Formula; Theory; Remark; Harmonic-oscillator adsorption free energy at 10 Pa, 200 °C [eV]; Harmonic-oscillator adsorption free energy at 10 Pa, 300 °C [eV]; Harmonic-oscillator adsorption free energy at 10 Pa, 400 °C [eV]
CH₃I adspecies on the Al termination of NiAl(100); rev-vdW-DF2; this method missed its lab check on binding energies; 0.35; 0.57; 0.78
AlH2(N(CH3)2) adsorbed on Al/Cu-terminated θ-CuAl2(101); r2SCAN+rVV10//rev-vdW-DF2; the same calculation in rev-vdW-DF2 missed its lab check on binding energies; -1.01; -0.74; -0.46